First-principles data

## Zn3RuSc10 (P63/mmc)
r2SCAN meta-GGA results
mean Bader charge (Ru): -3.36 e
mean Bader charge (Zn): -2.01 e

## ScAgF5 (Immm)
r2SCAN meta-GGA results
mean Bader charge (Ag): 1.35 e
mean Bader charge (Sc): 2.27 e
mean Bader charge (F): -0.72 e

## Li2Ba3I8 (C2/m)
r2SCAN+rVV10 results
mean Bader charge (Li): 0.90 e
mean Bader charge (Ba): 1.52 e
mean Bader charge (I): -0.79 e

## C11H17ClO2 (P-1)
r2SCAN+rVV10 results
mean Bader charge (C): 0.11 e
mean Bader charge (H): 0.08 e
mean Bader charge (O): -1.16 e
mean Bader charge (Cl): -0.29 e

## Nb2ZrHf (Cmm2)
r2SCAN meta-GGA results
mean Bader charge (Hf): 0.10 e
mean Bader charge (Zr): 0.33 e
mean Bader charge (Nb): -0.22 e

## Pt4La3Si2 (C2/m)
r2SCAN meta-GGA results
mean Bader charge (La): 1.67 e
mean Bader charge (Pt): -1.50 e
mean Bader charge (Si): 0.49 e

## Cr2TlSe4 (P2/m)
r2SCAN+rVV10 results
mean Bader charge (Tl): 0.60 e
mean Bader charge (Cr): 1.23 e
mean Bader charge (Se): -0.77 e

## perovskite barium hafnium sulfide
r2SCAN meta-GGA results
mean Bader charge (Ba): 1.54 e
mean Bader charge (Hf): 2.27 e
mean Bader charge (S): -1.27 e

## AlGaPd (I4mm)
r2SCAN meta-GGA results
mean Bader charge (Pd): -1.34 e
mean Bader charge (Ga): -0.15 e
mean Bader charge (Al): 1.48 e

## Zr2CN (C2/c)
r2SCAN meta-GGA results
mean Bader charge (Zr): 2.02 e
mean Bader charge (C): -2.14 e
mean Bader charge (N): -1.91 e

## NbGdSrBaO6 (P-1)
r2SCAN meta-GGA results
mean Bader charge (Ba): 1.57 e
mean Bader charge (Sr): 1.63 e
mean Bader charge (Gd): 2.12 e
mean Bader charge (Nb): 2.87 e
mean Bader charge (O): -1.36 e

## C8H8N8S2Zn (P-1)
r2SCAN+rVV10 results
mean Bader charge (Zn): 1.32 e
mean Bader charge (C): 0.75 e
mean Bader charge (N): -1.11 e
mean Bader charge (H): 0.14 e
mean Bader charge (S): 0.23 e

## LaMgNiGe2 (P4/nmm)
r2SCAN meta-GGA results
mean Bader charge (La): 1.51 e
mean Bader charge (Mg): 1.48 e
mean Bader charge (Ni): -0.44 e
mean Bader charge (Ge): -1.28 e

## HgNpP2O8 (C2/m)
r2SCAN+U results
mean Bader charge (Hg): 1.19 e
mean Bader charge (Np): 2.74 e
mean Bader charge (P): 3.89 e
mean Bader charge (O): -1.46 e

## Ti2Sr2O5 (Cc)
r2SCAN+U results
mean Bader charge (Sr): 1.59 e
mean Bader charge (Ti): 1.96 e
mean Bader charge (O): -1.42 e

## Ca3Sr8Ba (P-31m)
r2SCAN meta-GGA results
mean Bader charge (Ba): 0.28 e
mean Bader charge (Ca): -0.21 e

## C12H15Br3 (P-1)
r2SCAN+rVV10 results
mean Bader charge (C): -0.02 e
mean Bader charge (H): 0.05 e
mean Bader charge (Br): -0.19 e

## GaAu8K4 (C2/m)
r2SCAN meta-GGA results
mean Bader charge (K): 0.78 e
mean Bader charge (Au): -0.46 e
mean Bader charge (Ga): 0.58 e

## CuLu2Ge4O12 (P-1)
r2SCAN+U results
mean Bader charge (Lu): 2.27 e
mean Bader charge (Cu): 1.29 e
mean Bader charge (Ge): 2.49 e
mean Bader charge (O): -1.32 e

## PbK2Br6 (P21/c)
r2SCAN+rVV10 results
mean Bader charge (K): 0.86 e
mean Bader charge (Pb): 1.44 e
mean Bader charge (Br): -0.53 e

## Pd4SrBa (F-43m)
r2SCAN meta-GGA results
mean Bader charge (Ba): 1.15 e
mean Bader charge (Sr): 1.35 e
mean Bader charge (Pd): -0.62 e

## PdSrBN (P4/nmm)
r2SCAN meta-GGA results
mean Bader charge (Sr): 1.50 e
mean Bader charge (Pd): -0.37 e
mean Bader charge (B): 0.98 e
mean Bader charge (N): -2.11 e

## GaMoHf (Imma)
r2SCAN meta-GGA results
mean Bader charge (Hf): 1.26 e
mean Bader charge (Mo): -0.61 e
mean Bader charge (Ga): -0.65 e

## Am2ZnBaO5 (I4/mcm)
r2SCAN meta-GGA results
mean Bader charge (Ba): 1.55 e
mean Bader charge (Zn): 1.21 e
mean Bader charge (Am): 2.00 e
mean Bader charge (O): -1.35 e